Computed values

1. tetragonal GeO2(110)/orthorhombic BaPbO3(001) junction, fit 3: r2SCAN+rVV10 work of separation (WoS) 2.16 J m-2, shortest nearest-neighbour distance across the interface 1.83 Å, interface dipole potential step ΔV 1.76 eV